First-principles data

compound; system; method; remark; ⁷⁵As nuclear quadrupole coupling constant [MHz]; integrated spin magnetization in the atom's Voronoi volume [electrons]
cubic gallium monoarsenide; Si(Ga)–O(As), charge +1, spin 1/2, about C1 symmetry, nucleus: As with 4 Ga at 2.44 to 2.45 Å, 2.45 Å from the atom with the most spin; r2SCAN on HSE06 geometries; this charge is never the stable one; 19.8; 0.066